PBEsol, with HSE06's band energies run on K2PdO2 (Immm, #71) finished: electron momentum relaxation time = 2 fs, thermopower magnitude at an electron density of 10¹⁸ cm⁻³ from the same model = 710 uV/K, conduction-band density-of-states mass from the HSE06 band structure = 10.54 m_e, product of the electron mobility and the 3/2 power of the relative DOS effective mass = 54 cm²/(V s)
Boltzmann equation in r2SCAN run on CuHgInTe3 (Cm, #8) (remark: without scattering by electrons) finished: κL,max/κL,min at 300 K (r2SCAN, BTE) = 1.34, lattice thermal conductivity along the least conductive direction at 300 K (BTE, r2SCAN) = 1.43 W/m·K, direction-averaged lattice contribution to the thermal conductivity at 300 K from Boltzmann transport theory at the r2SCAN level = 1.68 W/m·K
r²SCAN run on GaTiO3 (P-31m, #162) finished: V/N = 13.4 Å³ per atom
HSE run on double perovskite La2ZnTiO6, temperature: 300 finished: BTE-calculated κ_latt in the direction of easiest heat flow at 300 K (DFT-HSE06) = 3.52 W/m·K, average lattice thermal conductivity without isotope scattering at 300 K from the Boltzmann transport equation using HSE06 = 3.13 W/m·K, four-phonon scattering fraction for heat-carrying phonons at 300 K (BTE, HSE06) = 6.0 %, Λ50 at 300 K (phonon BTE, HSE06) = 32.4 nm, κph(300 K) along a from HSE06 Boltzmann transport calculations = 3.44 W/m·K, κph,b (300 K, HSE06 BTE) = 2.64 W/m·K